Calculated properties

rhombohedral Pt<sub>3</sub>Mg<sub>2</sub>O<sub>8</sub>(0001) [R-3m, #166] (14.5 Å thick layer) was studied in HSEsol, where its ionization energy equals 8.2 eV. A neutral Cu-on-Al antisite (next to 9 Al and 3 Cu) in CuAl3 [C2/m] (48-atom cell) was studied in r2SCAN meta-GGA, where its average outward displacement of the defect's nearest neighbors equals -0.038 Å and its greatest distance moved by any host atom equals 0.136 Å. Within PBE+D3, the (010) surface of orthorhombic Ca<sub>2</sub>PbO<sub>4</sub> (calcium orthoplumbate) [Pbam, #55] (14.9 Å thick layer) (remark: doubtful: it includes the strain energy of another functional's geometry) is found to have a surface energy of 1.4 J m-2. Within r²SCAN+SOC, a substitutional antimony impurity at the tin site (Sb<sub>Sn</sub>) (site 1 of 3) in orthorhombic ordered Sn<sub>0.3125</sub>Ge<sub>0.6875</sub> [Pmm2, #25] (1/10 substitution) is found to have a density of states N(E) averaged over approximately E<sub>F</sub> ± 0.4 eV of 0.117 states/eV per atom. Within PW91, Ca substituting for Y in YHfC4 [Pmmm] (16.7% Ca) is found to have a density of states N(E) averaged over approximately E<sub>F</sub> ± 0.4 eV of 0.213 states/eV per atom. Within rev-vdW-DF2, tetragonal WGeSi(110) [I4mm, #107] (9.2 Å thick layer) is found to have a vacuum work function of 4.7 eV. Within DFT (PBE), tetragonal Ni<sub>2</sub>Fe(001) [I4/mmm, #139] (5.3 Å thick layer) is found to have a vacuum work function of 4.6 eV. The (001) surface of TaGe2 [Fddd] (6.7 Å film) was studied in DFT (PBE), where its vacuum work function equals 4.2 eV.